According to r²SCAN, the (100) surface of CsCo₂P₂ (#139) (5.5 Å film) has a vacuum work function of 3.50 eV.

According to MACE-MPA-0 (machine-learned potential), a neutral vacant Te site in RuSeTe (#198) (24-atom cell, from the pure elements) has an E_f of 3.57 eV.

At the MS1 level, the (100) surface of ordered CdSn₀.₅Si₀.₅P₂ (#82) (14.4 Å film) (remark: doubtful: it includes the strain energy of another functional's geometry) shows a surface energy γ of 0.83 J/m².

At the HSE12s level, UIrSn (P-62m) shows a density of states within about 0.2 eV of the Fermi energy of 0.225 states/eV per atom, a spin polarisation in the vicinity of the Fermi level of 24.65 % and a largest single-site spin moment (m_max) of 1.986 μ_B.

According to r²SCAN, Sn substituting for Nb in NbVO5 (Pnma) (1 in 4) has a unit-cell edge length a of 11.96 angstrom, a unit-cell edge length b of 5.570 angstrom, a unit cell dimension c of 7.002 angstrom, a mean distance between the dopant and its 6 nearest neighbours of 2.029 angstrom and a relative change in volume per atom of 1.050 %.

According to r²SCAN, neutral Zr on the Au site (site 1 of 2) in ordered Zr₁.₅Ti₁.₅Au (#25) (32-atom cell) has an avg. 1NN radial relaxation around the defect (+ outward, − inward) of 0.038 angstrom and a maximum displacement of a host atom from its unrelaxed position of 0.094 angstrom.

According to HSE06+D3(BJ), Te substituting for Se (site 2 of 4) in TiHf2TaSe8 (P2/m) (1 in 16) has a density of states within about 0.4 eV of the Fermi energy of 0.267 states/eV per atom.

At the r²SCAN level, the (100) surface of Li₂BaAs₂ (#139) (6.7 Å film) shows a surface energy γ of 0.92 J/m².

According to r²SCAN, Mg5In (R32) has a volume of 22.5 Å3/atom.

According to v2-sregTM, Al incorporated on the Zn sublattice (site 1 of 3) in Sr₂Pd₃CuZn₄ (#115) (12.5% Al) has a density of states within about 0.4 eV of the Fermi energy of 0.444 states/eV per atom.

According to r²SCAN, W incorporated on the Ti sublattice in Zr₃Ti₃Ge₂P (#189) (1 in 9) has an energy of substitution of 1.37 eV.

At the GGA-PBEsol level, Hf incorporated on the Ca sublattice in CaAg₂Sn (#59) (1 in 8) shows an energy of substitution of 1.25 eV.